{"formula": "chalcopyrite copper gallium telluride", "xc": "an optimally tuned hybrid (PBE-based)", "tuned short-range Fock exchange fraction α [%]": 28.0, "spread of the Wannier function used for tuning [Å²]": 7.09}